First-principles data

Sr₃SiCl₂ (space group Immm) by DFT-PBEsol -> formation energy -1.45 eV/atom
BaSI (space group C2/m) by DFT-PBEsol -> formation energy -1.75 eV/atom
In8As2PSb5 (space group Cm) by DFT-PBEsol -> formation energy -0.09 eV/atom
Ge4Se3Te (space group P21/m) by PET-OMAD-S (machine-learned potential) (remark: doubtful: it includes the strain energy of another functional's geometry) -> formation energy -0.17 eV/atom
ZrSnS₄ (space group C2/c), nanosheet, layer count 1 by DFT (LDA) (remark: doubtful: it includes the strain energy of another functional's geometry) -> formation energy -1.00 eV/atom
Bi₂S₂Se (space group Immm) by DFT-r2SCAN -> formation energy -0.38 eV/atom
Mg4CdHgSe6 (space group P1) by DFT-r2SCAN -> formation energy -1.14 eV/atom
PdPt₂Sb₂ (space group R3̄m) by r²SCAN+SOC (remark: doubtful: it includes the strain energy of another functional's geometry) -> formation energy -0.39 eV/atom
Ti₃GaC (space group P4/mbm) by DFT-r2SCAN -> formation energy -0.74 eV/atom
Mo2Te3S (space group Cm) by rev-vdW-DF2 -> formation energy -0.43 eV/atom
AgCu₂Al (space group P4mm) by DFT-PBEsol -> formation energy -0.08 eV/atom
LaPtAs (space group I41md) by DFT-PBEsol -> formation energy -1.28 eV/atom